DFT results

1. AgNiCo (space group Imm2, no. 44), on the lattice of CoNiCu: r2SCAN lowest optical phonon at the zone centre (negative if imaginary) 175.2 cm⁻¹
2. Ru$_2$ScP$_2$ (space group I4/mmm, no. 139): PBEsol lowest optical phonon at the zone centre (negative if imaginary) 116.2 cm⁻¹, resistivity from phonons at 300 K (in the basal plane) 26.45 μΩ cm, resistivity from phonons at 300 K (along c) 12.32 μΩ cm, electron-phonon coupling constant λ 0.349, electrons' mean free path at 300 K 8.146 nm
3. CoCu5 (space group P4/mmm), +2.25% uniaxial strain along [001], other dimensions held: MEAM (force field) lowest optical phonon at the zone centre (negative if imaginary) 74.78 cm⁻¹
4. Ag4AuSn (space group C2), -2.4% uniaxial strain along [001]: r2SCAN lowest optical phonon at the zone centre (negative if imaginary) 60.80 cm⁻¹
5. Ir$_{10}$CrTa (space group C2/m, no. 12): PBEsol lowest optical phonon at the zone centre (negative if imaginary) 91.90 cm⁻¹
6. TaRbF$_6$ (space group Fm$\bar{3}$m, no. 225), +1% uniaxial strain along [001]: r2SCAN lowest optical phonon at the zone centre (negative if imaginary) 14.85 cm⁻¹, mean electronic relative permittivity 1.650, long-wavelength refractive index (mean over directions) 1.284, birefringence (extraordinary less ordinary index) -0.001
7. SnZrHfC (space group P$\bar{3}$m1, no. 164): HSEsol lowest optical phonon at the zone centre (negative if imaginary) 63.58 cm⁻¹
8. Cu$_4$ZrLi (space group F$\bar{4}$3m, no. 216), +3% shear strain between [110] and [001]: PET-MAD-S 1.6 (machine-learned potential) lowest optical phonon at the zone centre (negative if imaginary) 117.9 cm⁻¹
9. InCu3O2 (space group R-3m): PBEsol lowest optical phonon at the zone centre (negative if imaginary) 73.96 cm⁻¹
10. Mo4ZnAlC2 (space group P-6m2): PET-MAD-S 1.6 (machine-learned potential) lowest optical phonon at the zone centre (negative if imaginary) 71.28 cm⁻¹
11. PbBe$_2$S$_3$ (space group P$\bar{3}$m1, no. 164): PET-OMat-S (machine-learned potential) lowest optical phonon at the zone centre (negative if imaginary) -224.5 cm⁻¹
12. CdO$_2$ (space group Pa$\bar{3}$, no. 205), on the lattice of ZnO2: PBEsol lowest optical phonon at the zone centre (negative if imaginary) -79.97 cm⁻¹